AlMnSi [P4/nmm]; LDA; net spin moment: 0.55 μB/atom
MoTaV2S8 [P-6m2], Sb-on-S substitution (site 4 of 4), 1 in 24; HSE06+D3(BJ) (remark: doubtful); substitution energy: 2.46 eV
Al8CuPtRh2 [C222], neutral Cu on the Pt site, 48-atom cell; r²SCAN; average outward displacement of the defect's nearest neighbors: -0.033 Å; largest atomic shift in the host crystal: 0.097 Å
InAuSc(11-20) [P-6m2], 4.7 Å film; r2SCAN+SOC (remark: doubtful: it includes the strain energy of another functional's geometry); surface energy per unit area: 1.11 J/m2